| crystal | space group | functional | volume per atom [Å^3/atom] |
|---|---|---|---|
| K<sub>2</sub>TeCl<sub>4</sub>I<sub>2</sub> | I4/m | GGA-PBEsol | 33.6 |